{"compound": "Ba2ZnGe2O7", "space_group": "P-421m", "system": "at 600 K", "method": "r2SCAN", "lattice thermal conductivity (kL) [W m⁻¹ K⁻¹]": 1.3, "κL (isotopically pure) [W m⁻¹ K⁻¹]": 1.3, "lattice thermal conductivity at a grain size of 100 nm [W m⁻¹ K⁻¹]": 1.1, "thermal diffusivity of the lattice [mm²/s]": 0.55, "ρc_v [MJ/(m³ K)]": 2.37, "heat-capacity-weighted anharmonic phonon linewidth as a percentage of frequency": 6.8}
{"compound": "Cd2(SeO3)F2", "space_group": "Pnma", "system": "at 300 K", "method": "r2SCAN", "lattice contribution to the thermal conductivity parallel to a [W m⁻¹ K⁻¹]": 1.8, "b-direction phonon thermal conductivity kph [W m⁻¹ K⁻¹]": 2.2, "lattice thermal conductivity along the c axis [W m⁻¹ K⁻¹]": 1.6}
{"compound": "bismuth phosphate", "space_group": "#11", "system": "at 600 K", "method": "r2SCAN", "lattice thermal conductivity (kL) [W m⁻¹ K⁻¹]": 1.8, "κL (isotopically pure) [W m⁻¹ K⁻¹]": 1.8, "lattice thermal conductivity at a grain size of 100 nm [W m⁻¹ K⁻¹]": 1.6, "thermal diffusivity of the lattice [mm²/s]": 0.66, "ρc_v [MJ/(m³ K)]": 2.68, "heat-capacity-weighted anharmonic phonon linewidth as a percentage of frequency": 7.4}
{"compound": "LuCuO3", "space_group": "Pnma", "system": "at 600 K", "method": "r2SCAN", "lattice contribution to the thermal conductivity parallel to a [W m⁻¹ K⁻¹]": 2.5, "b-direction phonon thermal conductivity kph [W m⁻¹ K⁻¹]": 5.3, "lattice thermal conductivity along the c axis [W m⁻¹ K⁻¹]": 3.2}
{"compound": "Na4PbO4", "space_group": "P-1", "system": "at 300 K", "method": "r2SCAN", "lattice contribution to the thermal conductivity parallel to a [W m⁻¹ K⁻¹]": 2.4, "b-direction phonon thermal conductivity kph [W m⁻¹ K⁻¹]": 2.5, "lattice thermal conductivity along the c axis [W m⁻¹ K⁻¹]": 2.2}
{"compound": "Cu2BeGeS4", "space_group": "#121", "system": "at 300 K", "method": "r2SCAN", "lattice contribution to the thermal conductivity parallel to a [W m⁻¹ K⁻¹]": 9.5, "b-direction phonon thermal conductivity kph [W m⁻¹ K⁻¹]": 9.5, "lattice thermal conductivity along the c axis [W m⁻¹ K⁻¹]": 8.6}
{"compound": "CoFeTa4O12", "space_group": "#65", "system": "at 600 K", "method": "r2SCAN+U", "lattice thermal conductivity (kL) [W m⁻¹ K⁻¹]": 3.3, "κL (isotopically pure) [W m⁻¹ K⁻¹]": 3.3, "lattice thermal conductivity at a grain size of 100 nm [W m⁻¹ K⁻¹]": 2.8, "thermal diffusivity of the lattice [mm²/s]": 0.98, "ρc_v [MJ/(m³ K)]": 3.31, "heat-capacity-weighted anharmonic phonon linewidth as a percentage of frequency": 7.4}
{"compound": "Sr2ZnSbP", "space_group": "#36", "system": "at 300 K", "method": "r2SCAN+rVV10", "lattice contribution to the thermal conductivity parallel to a [W m⁻¹ K⁻¹]": 3.5, "b-direction phonon thermal conductivity kph [W m⁻¹ K⁻¹]": 1.5, "lattice thermal conductivity along the c axis [W m⁻¹ K⁻¹]": 1.7}